Computed values

| Compound | System | Theory | Highest occupied level of the slab (relative to vacuum) [eV] | Lowest unoccupied level of the slab (relative to vacuum) [eV] |
|---|---|---|---|---|
| α-cristobalite SiO₂(101) with a single-silanol density of 4.9 nm⁻², after 1.2 nm⁻² of OH were swapped for F | simulation cell with a 1.63 nm² cross-section parallel to the surface | HSE06//r2SCAN+rVV10 | -9.27 | -1.46 |